First-principles data

melt-quenched amorphous Ta0.43Ti0.33Si0.24O2.215 | r²SCAN+rVV10 (remark: a learned potential made the glass) | density 5.350 g/cm³ | Young's modulus 85.232 GPa | mean coordination of the cations 5.076 | mean bond length 1.866 Å | formation energy -3.074 eV/atom
melt-quenched amorphous Ge0.07As0.31Se0.62 | r²SCAN+rVV10 (remark: a learned potential made the glass) | density 4.287 g/cm³ | Young's modulus 13.019 GPa | mean coordination 2.453 | mean bond length 2.414 Å | formation energy -0.068 eV/atom
melt-quenched amorphous silicon tantalum aluminum oxynitride (Ta/(Si+Ta+Al) = 0.32, Al/(Si+Ta+Al) = 0.12, N/(N+O) = 0.4) | a learned potential | density 4.607 g/cm³ | number density 73.736 atoms/nm³ | mean coordination of the cations 4.371
melt-quenched amorphous Ti0.71Nb0.24La0.05O2.095 | r²SCAN+rVV10 (remark: a learned potential made the glass) | density 4.286 g/cm³ | Young's modulus 111.204 GPa | mean coordination of the cations 5.778 | mean bond length 1.993 Å | formation energy -3.213 eV/atom